{"compound": "AlN", "system": "V_N-Ca_Al complex, charge -1, spin 1/2, about C1 symmetry, nucleus: N with 4 Al at 1.88 Å, 1.88 Å from the atom with the most spin", "method": "r2SCAN on HSE06 geometries", "remark": "in a test radical the isotropic part was over 25% off the all-electron value", "¹⁴N isotropic hyperfine coupling constant [MHz]": 17.2, "¹⁴N anisotropic hyperfine constant b (A∥ = a + 2b) [MHz]": 1.74}
{"compound": "GaN", "system": "Sc_Ga-Mn_Ga complex, charge +1, spin 3/2, about Cs symmetry, nucleus: N with 1 Mn at 1.96 Å and 3 Ga at 1.97 to 1.98 Å, 1.96 Å from the atom with the most spin", "method": "PBEsol on HSE06 geometries", "¹⁴N isotropic hyperfine coupling constant [MHz]": 6.65, "¹⁴N anisotropic hyperfine constant b (A∥ = a + 2b) [MHz]": 1.53, "¹⁴N nuclear quadrupole coupling constant [MHz]": -1.19, "N↑ − N↓ in the atom's Voronoi cell [electrons]": 0.103}